Computed values

Q: What does MS1 give for Ga4N2PAs (Amm2)?
A: The cell volume per atom is 16.1 Å³ per atom.

Task: estimate the PBEsol+D3 result for KNaPo (P4/nmm).
Answer: cell volume per atom 35.5 Å³ per atom

Q: What does LDA+U give for InBiV2O8 (I-4) (1 + 1 superlattice)?
A: The cell volume per atom is 11.5 Å³ per atom.

Task: estimate the PET-OMat-S (machine-learned potential) result for La2Pd4Sb2AsP (P-4m2) (1 + 1 superlattice).
Answer: cell volume per atom 21.2 Å³ per atom

Q: What does PBEsol give for LaCl<sub>2</sub>I (P2<sub>1</sub>/m)?
A: The cell volume per atom is 29.0 Å³ per atom.

Q: What does r2SCAN give for Cu<sub>6</sub>InSn (P4/mmm) (SL with (m, n) = (1, 1))?
A: The cell volume per atom is 13.9 Å³ per atom.

Task: estimate the r2SCAN result for TiNb2 (Cmcm).
Answer: cell volume per atom 17.7 Å³ per atom

Q: What does HSE06 give for ZnSiPSb (Cc)?
A: The cell volume per atom is 22.9 Å³ per atom.